DFT results

| crystal | symmetry | case | functional | smallest gallium–oxygen separation at maximum stress between atoms that were neighbours at zero strain [angstrom] | d<sub>max</sub>(Ga–O) at peak stress over pairs that are neighbors at zero strain [angstrom] |
|---|---|---|---|---|---|
| Ga2O3 | C2/m | β-gallia-type structure, axes b < c < a, β = 104°, in tension along [101], other stresses relaxed | r2SCAN | 1.84 | 2.28 |